* Bi6Se2S4Te3 [Cm, monoclinic]: HSEsol (remark: doubtful: it includes the strain energy of another functional's geometry) mixing enthalpy with respect to R3m Bi2Se2Te and R3m Bi2S2Te 3.914 meV per atom